Simulation summary

| Formula | Symmetry | Case | Method | Remark | Result |
|---|---|---|---|---|---|
| MoPd2 | I4/mmm | V_Pd⁰ defect, calculated in a cell of 27 atoms | HSEsol | - | mean density of states in a window of roughly ±0.4 eV centred on EF 0.590 states/eV per atom |
| Sr2Rh5Zn5 | Pmmm | Na_Sr defect (next to 12 Rh and 6 Zn), 1/4 substitution | GGA-PBEsol | - | substitution energy E_sub 1.88 eV |
| Li | - | (0001) film, about 15 Å thick | DFT-LDA | - | work function φ 3.36 eV |
| MoSi2-type Au2Al | - | - | MS-B86bl | - | mean density of states in a window of roughly ±0.4 eV centred on EF 0.235 states/eV per atom |
| ErPt2 | Fd-3m | Ta substituting for Er, 1 in 8 | GGA-PBEsol | not the ground state | a-axis length 7.544 Å; doped-site bond distance d_avg, averaged over the 16 nearest neighbours 3.120 Å; relative change in volume per atom -1.453 % |
| Pt7Ag5(100) surface | P2/m | thickness t = 17.8 Å | HSE12s | - | calculated band gap 0.00 eV |
| LaScAl2(110) surface | P4/mmm | thickness t = 5.0 Å | DFT-LDA | doubtful: it includes the strain energy of another functional's geometry | surface energy σ 1.22 J/m2 |
| Fe15GaGe4 | P4/mmm | Si_Ge defect (site 2 of 2), 12.5% Si doping | r²SCAN | - | a-axis length 3.650 Å; lattice constant c 18.26 Å; doped-site bond distance d_avg, averaged over the 12 nearest neighbours 2.563 Å; relative change in volume per atom -0.595 % |
| BiSb3SeTe5 | - | neutral Sb vacancy (site 3 of 3) in a sheet, 20-atom cell | DFT-LDA | - | calculated largest Eg near the Fermi energy 0.409 eV; calculated HOMO-LUMO energy gap ΔEHL 0.000 eV |
| CdZr3 | Fmmm | - | SevenNet-0 (machine-learned potential) | - | bulk modulus 102 GPa |
| Ba2La2Co4O11 | Pmmm | neutral O vacancy (site 4 of 6), 38-atom cell | GGA-PBEsol | - | average outward displacement of the defect's nearest neighbors 0.004 Å; maximum atomic displacement in the host lattice 0.259 Å |
| AuAl | Cmcm | In_Al defect, 1/12 substitution | GGA-PBEsol | - | substitution energy E_sub 0.58 eV |
| TaPd7 | C2/m | V_Pd⁰ defect (next to 12 Pd), calculated in a cell of 32 atoms | r²SCAN | - | mean density of states in a window of roughly ±0.4 eV centred on EF 0.567 states/eV per atom |
| IrCoZn | I4mm | Fe substituting for Co, 1 in 9 | PBEsol+DMFT | - | largest persistent d-electron local moment in the paramagnet 1.628 μB; maximum instantaneous local moment of a d shell 2.235 μB |
| FrRb4H5 | Immm | (100) surface, 4.2 Å film | HSE | - | calculated minimum direct energy gap 3.295 eV |
| SrPdIn2Ga2 | Cmc21 | - | PET-OMat-S (machine-learned potential) | - | G_VRH 21.43 GPa; aggregate Young's modulus Y (VRH) 56.02 GPa; highest Γ-point phonon frequency of the simulation cell 178.7 1/cm; E_mix (ref. SrPdIn4 and SrPdGa4, both Cmcm) 31.05 meV atom⁻¹; Poisson's ratio from the Hill-averaged bulk and shear moduli 0.307; longitudinal acoustic velocity (polycrystalline average) 3.382 km s⁻¹ |